Simulation summary

[Ni(C3H4N2)2(OH)(H2O)3]⁺(aq), octahedral, triplet, ligand bound by 2 ring N, protonated at ring N ×2; ligand, in any protonation state: pyrazole | ωB97M-V/SMD//B3LYP-D4 with 12 explicit outer waters | Σq_IAO(outer H2O) 0.03 e
[Zn(C2H3O2)3(H2O)3]⁻ anion in water, octahedral, singlet, ligand bound by 3 carboxyl O; ligand, in any protonation state: acetate | ωB97M-V/SMD//B3LYP-D4 with 12 explicit outer waters | Σq_IAO(outer H2O) -0.34 e
[Y(C6H4O2)2(H2O)4]⁻ anion in water, square antiprismatic, singlet, ligand bound by 4 phenolic O; ligand, in any protonation state: catecholate | ωB97M-V/SMD//B3LYP-D4 with 12 explicit outer waters | Σq_IAO(outer H2O) -0.33 e
[TeF2(OH)3]⁻ anion in water, square pyramidal, singlet | ωB97M-V/SMD//B3LYP-D4 with 12 explicit outer waters | Σq_IAO(outer H2O) -0.23 e